DFT results

According to r²SCAN, Ptᵢ diffusion in indium phosphide (InP) (path: the lowest for long-range travel, charge 0) (remark: this method missed its lab check) has a migration barrier at a hydrostatic volume change of -1.5% of 0.877 eV, a migration barrier at a hydrostatic volume change of +1.5% of 0.913 eV, a migration barrier at -2% biaxial strain in the (001) plane in the most favourable orientation of 0.913 eV, a migration barrier at -1% strain under uniaxial stress along [110] in the most favourable orientation of 0.877 eV and a migration barrier at +1% strain under uniaxial stress along [110] in the most favourable orientation of 0.879 eV.

At the r²SCAN level, Snᵢ diffusion in cubic BAs (path: the lowest for long-range travel, charge 0) (remark: not checked against measurements) shows a migration barrier at a hydrostatic volume change of -1.5% of 2.698 eV, a migration barrier at a hydrostatic volume change of +1.5% of 2.866 eV, a migration barrier at -2% biaxial strain in the (001) plane in the most favourable orientation of 2.884 eV, a migration barrier at +2% biaxial strain in the (001) plane in the most favourable orientation of 3.059 eV, a migration barrier at -1% strain under uniaxial stress along [110] in the most favourable orientation of 2.819 eV and a migration barrier at +1% strain under uniaxial stress along [110] in the most favourable orientation of 2.896 eV.

According to PBEsol, Zr-vacancy-assisted migration of Zr-site Nb in rock-salt ZrN (path: the lowest for long-range travel) (remark: a rival form or path lies close; not checked against measurements) has a migration barrier at a hydrostatic volume change of -1.5% of 4.665 eV, a migration barrier at a hydrostatic volume change of +1.5% of 4.276 eV, a migration barrier at -2% biaxial strain in the (001) plane in the most favourable orientation of 4.611 eV, a migration barrier at +2% biaxial strain in the (001) plane in the most favourable orientation of 3.771 eV, a migration barrier at -1% strain under uniaxial stress along [100] in the most favourable orientation of 4.415 eV and a migration barrier at +1% strain under uniaxial stress along [100] in the most favourable orientation of 4.315 eV.

According to r²SCAN, Sn-vacancy-assisted migration of Sn-site Nb in tetragonal rutile SnO₂ (path: the lowest for long-range travel along one line, charge -3) (remark: not checked against measurements) has a migration barrier at a hydrostatic volume change of -1.5% of 3.850 eV, a migration barrier at a hydrostatic volume change of +1.5% of 3.833 eV, a migration barrier at -2% biaxial strain in the (001) plane of 3.818 eV, a migration barrier at +2% biaxial strain in the (001) plane of 3.679 eV, a migration barrier at -1% strain under uniaxial stress along [100] in the most favourable orientation of 3.752 eV and a migration barrier at +1% strain under uniaxial stress along [100] in the most favourable orientation of 3.746 eV.

At the r²SCAN level, Pt migration by the interstitial mechanism in wurtzite BeO (P63mc) (path: the lowest for long-range travel within one plane, charge 0) (remark: a rival form or path lies close; not checked against measurements) shows a migration barrier at a hydrostatic volume change of -1.5% of 1.153 eV, a migration barrier at a hydrostatic volume change of +1.5% of 1.176 eV, a migration barrier at +2% biaxial strain in the (001) plane of 1.284 eV, a migration barrier at -1% strain under uniaxial stress along [100] in the most favourable orientation of 1.206 eV and a migration barrier at +1% strain under uniaxial stress along [100] in the most favourable orientation of 1.213 eV.

At the r²SCAN level, As-vacancy-assisted migration of As-site Se in CuAu-type In₀.₅Ga₀.₅As (an ordered alloy, path: the lowest for long-range travel within one plane, charge +2) (remark: the pair may not be bound; a rival form or path lies close; not checked against measurements) shows a migration barrier at a hydrostatic volume change of -1.5% of 2.504 eV, a migration barrier at a hydrostatic volume change of +1.5% of 2.385 eV, a migration barrier at -2% biaxial strain in the (001) plane of 2.723 eV, a migration barrier at +2% biaxial strain in the (001) plane of 2.148 eV, a migration barrier at -1% strain under uniaxial stress along [100] of the tetragonal cell in the most favourable orientation of 2.550 eV and a migration barrier at +1% strain under uniaxial stress along [100] of the tetragonal cell in the most favourable orientation of 2.412 eV.

At the PBEsol level, Nb-vacancy-assisted migration of Nb-site Ti in Nb (path: the lowest for long-range travel) (remark: this method makes the host too soft in shear; a rival form or path lies close; an unconfirmed saddle; this method missed its lab check) shows a migration barrier at a hydrostatic volume change of -1.5% of 0.478 eV, a migration barrier at a hydrostatic volume change of +1.5% of 0.496 eV, a migration barrier at -2% biaxial strain in the (110) plane in the most favourable orientation of 0.413 eV, a migration barrier at +2% biaxial strain in the (110) plane in the most favourable orientation of 0.430 eV, a migration barrier at -1% strain under uniaxial stress along [100] in the most favourable orientation of 0.474 eV and a migration barrier at +1% strain under uniaxial stress along [100] in the most favourable orientation of 0.474 eV.